r²SCAN run on Cs3AuO (10-10) (P63/mmc), thickness t = 6.7 Å finished: mean NN distance = 2.975 Å, geometric slab thickness excluding atomic radii = 4.276 Å, shortest interatomic contact = 2.779 Å
r²SCAN run on MgLaAg2 (P63/mmc), (10-10) surface, 4.2 Å film finished: mean NN distance = 2.907 Å, geometric slab thickness excluding atomic radii = 2.614 Å, shortest interatomic contact = 2.873 Å
PBEsol run on TiRhP (10-10) (P-62m), thickness t = 5.4 Å finished: mean NN distance = 2.409 Å, geometric slab thickness excluding atomic radii = 3.993 Å, shortest interatomic contact = 2.350 Å
r²SCAN run on CrPd4 (0 0 1) (I4/m), thickness t = 5.8 Å (remark: not the ground state) finished: mean NN distance = 2.706 Å, geometric slab thickness excluding atomic radii = 3.840 Å, shortest interatomic contact = 2.674 Å
r²SCAN run on Sn2Ge3C (11-20) (P3m1), thickness t = 5.9 Å finished: mean NN distance = 2.263 Å, geometric slab thickness excluding atomic radii = 5.235 Å, shortest interatomic contact = 1.476 Å
r²SCAN+D3(BJ) run on W3Mo2S7Se3 (Cm), ultrathin sheet, layer count 2 finished: mean NN distance = 2.426 Å, separation of the outermost nuclei along the surface normal = 9.691 Å, mean interlayer spacing ⟨d⟩ = 6.345 Å
r²SCAN run on Sc3SiSe2 (C2/c), (010) surface, 5.7 Å film finished: mean NN distance = 2.685 Å, geometric slab thickness excluding atomic radii = 4.049 Å, shortest interatomic contact = 2.615 Å
PBEsol run on CaYS2, (110) film, about 11 Å thick ({100} on the underlying cubic axes), with Sr for the outermost Ca finished: mean NN distance = 2.706 Å, separation of the outermost nuclei along the surface normal = 8.557 Å, distance from a substituted site to the nearest host atom in the film = 2.759 Å
r²SCAN run on In2BiTe (1 1 0) (Cmcm), thickness t = 9.1 Å finished: mean NN distance = 2.944 Å, geometric slab thickness excluding atomic radii = 7.718 Å, shortest interatomic contact = 2.870 Å
r²SCAN run on PbSnS2 (0 1 0) (C2/m), thickness t = 4.1 Å finished: mean NN distance = 2.648 Å, geometric slab thickness excluding atomic radii = 2.212 Å, shortest interatomic contact = 2.601 Å
HSE06 run on Pb2STe (R3m), (11-20) surface, 12.8 Å film finished: mean NN distance = 2.844 Å, geometric slab thickness excluding atomic radii = 11.34 Å, shortest interatomic contact = 2.641 Å
r²SCAN run on Pt2Ni3Al5 (1 0 1) (P4/mmm), thickness t = 11.6 Å finished: mean NN distance = 2.470 Å, geometric slab thickness excluding atomic radii = 11.16 Å, shortest interatomic contact = 2.352 Å
r²SCAN run on BaAg3Sn (1 0 0) (I4mm), thickness t = 5.0 Å finished: mean NN distance = 2.847 Å, geometric slab thickness excluding atomic radii = 2.703 Å, shortest interatomic contact = 2.677 Å
r²SCAN run on Zr4AuAs (1 0 1) (P4/mcc), thickness t = 6.3 Å finished: mean NN distance = 2.745 Å, geometric slab thickness excluding atomic radii = 4.772 Å, shortest interatomic contact = 2.649 Å
r²SCAN run on ScNiAl4 (1 1 0) (P21/m), thickness t = 3.8 Å finished: mean NN distance = 2.405 Å, geometric slab thickness excluding atomic radii = 2.742 Å, shortest interatomic contact = 2.309 Å
PBEsol run on Ti2GaN, slab model of the (11-20) surface, film thickness ~9 Å, plane indexed on the ordered lattice, Fe replacing the outermost Ti atoms finished: mean NN distance = 2.099 Å, separation of the outermost nuclei along the surface normal = 7.113 Å, distance from a substituted site to the nearest host atom in the film = 1.899 Å
r²SCAN run on TiTa2NbC4 (1 0 0) (I-4m2), thickness t = 8.8 Å finished: mean NN distance = 2.123 Å, geometric slab thickness excluding atomic radii = 6.738 Å, shortest interatomic contact = 2.035 Å
HSE06 run on BaCaSn (0 1 0) (Pnma), thickness t = 7.9 Å finished: mean NN distance = 3.250 Å, geometric slab thickness excluding atomic radii = 6.034 Å, shortest interatomic contact = 3.100 Å
PBEsol run on Y2RuNi (1 1 0) (P4/mmm), thickness t = 11.9 Å finished: mean NN distance = 2.802 Å, geometric slab thickness excluding atomic radii = 9.600 Å, shortest interatomic contact = 2.709 Å
r²SCAN run on Ti6MoCo5 (0 1 0) (Cmmm), thickness t = 12.5 Å finished: mean NN distance = 2.494 Å, geometric slab thickness excluding atomic radii = 10.70 Å, shortest interatomic contact = 2.358 Å
r²SCAN run on HfTaW2Si2 (Fmm2), (110) surface, 8.7 Å film finished: mean NN distance = 2.570 Å, geometric slab thickness excluding atomic radii = 6.881 Å, shortest interatomic contact = 2.516 Å
r²SCAN run on Mg6Y2Zr (10-10) (P6/mmm), thickness t = 7.7 Å finished: mean NN distance = 3.012 Å, geometric slab thickness excluding atomic radii = 5.017 Å, shortest interatomic contact = 2.890 Å
r²SCAN run on HfAuIn (1 1 0) (I4/mmm), thickness t = 7.2 Å finished: mean NN distance = 2.808 Å, geometric slab thickness excluding atomic radii = 5.188 Å, shortest interatomic contact = 2.745 Å
r²SCAN run on TiSiC2 (11-20) (P3m1), thickness t = 4.9 Å finished: mean NN distance = 1.865 Å, geometric slab thickness excluding atomic radii = 3.447 Å, shortest interatomic contact = 1.786 Å
HSE06 run on NaIn2I3 (0 0 1) (Immm), thickness t = 14.3 Å finished: mean NN distance = 3.280 Å, geometric slab thickness excluding atomic radii = 12.14 Å, shortest interatomic contact = 3.112 Å
PBEsol run on MgSc3Zn, slab model of the (010) surface, film thickness ca. 10 Å, Miller indices {001} in the underlying tetragonal lattice, Y substitution at the outermost Sc positions finished: mean NN distance = 2.971 Å, separation of the outermost nuclei along the surface normal = 7.522 Å, distance from a substituted site to the nearest host atom in the film = 3.079 Å
HSE06 run on In3Al2N2P3 (1 0 0) (Imm2), thickness t = 5.6 Å finished: mean NN distance = 2.204 Å, geometric slab thickness excluding atomic radii = 4.569 Å, shortest interatomic contact = 1.862 Å
PBEsol run on AgInSe2, slab model of the (11-20) surface, film thickness ~9 Å, plane indexed on the ordered lattice, S replacing the outermost Se atoms finished: mean NN distance = 2.490 Å, separation of the outermost nuclei along the surface normal = 7.230 Å, distance from a substituted site to the nearest host atom in the film = 2.378 Å
r²SCAN run on RbCuCl3 (I4/mmm), (100) surface, 6.8 Å film finished: mean NN distance = 2.427 Å, geometric slab thickness excluding atomic radii = 6.486 Å, shortest interatomic contact = 2.151 Å
r²SCAN run on Sr4AuGa (P4/mmm), (110) surface, 5.4 Å film finished: mean NN distance = 3.149 Å, geometric slab thickness excluding atomic radii = 2.907 Å, shortest interatomic contact = 3.112 Å
PBEsol run on ScCoFeGe2 (1 0 0) (I-4m2), thickness t = 7.7 Å (remark: doubtful) finished: mean NN distance = 2.360 Å, geometric slab thickness excluding atomic radii = 6.764 Å, shortest interatomic contact = 2.260 Å
HSE06 run on Rb2AuCuTe2 (0 1 0) (C2/m), thickness t = 8.1 Å finished: mean NN distance = 2.803 Å, geometric slab thickness excluding atomic radii = 5.807 Å, shortest interatomic contact = 2.461 Å